DFT results

## one adsorbed Re atom on an Cu(110) substrate
DFT-PBEsol results
remark: the same calculation in r2SCAN+rVV10 missed its lab check on barriers; the adatom is metastable, as it's lower once it enters or rearranges the surface; functionals disagree on its spin
hopping diffusion barrier in the second easiest direction: 2.097 eV
barrier for exchange with a surface atom: 0.144 eV

## one adsorbed Mg atom on an Mo(211) substrate
r²SCAN+rVV10 results
remark: this method missed its lab check on barriers; the slab's magnetism may be an artefact
hopping diffusion barrier in the second easiest direction: 1.195 eV

## a single Mg adatom on Si(100)-(2×1), with one OH and one H on each dimer, and every OH on the same side of the row
HSE06//r²SCAN+rVV10 results
remark: the same calculation in r2SCAN+rVV10 missed its lab check on barriers; the adatom is only metastable, as it can react with the surface
hopping diffusion barrier in the second easiest direction: 0.314 eV

## a single Ti adatom on bare NiSi(010), in the setting Pnma, whose b is the shortest axis
RPBE results
remark: the same calculation in r2SCAN+rVV10 missed its lab check on barriers; the adatom is metastable, as it's lower once it enters or rearranges the surface; it may sink or react before it hops; probably depends on the cell's size; the thin slab distorts; the surface is metastable, as it has a lower form
hopping diffusion barrier in the second easiest direction: 2.123 eV